Within DD-r2SCAN, interstitial H paired with a C-for-O substitution in monoclinic hafnia in P2<sub>1</sub>/c, #14 (3-fold Hf-coordinated O site, mean distance 2.08 Å, total magnetic moment 0 μB for q = +3 and 1 μB for q = +2, metastable configuration for q = +2) (remark: it has rearranged away from the named sites; one charge is never the lowest (negative U); such values missed their lab check) is found to have a vertical photoluminescence energy for electron capture at charge +3 of 0.45 eV and a vertical defect-to-conduction-band transition energy, initial charge +2 of 2.79 eV.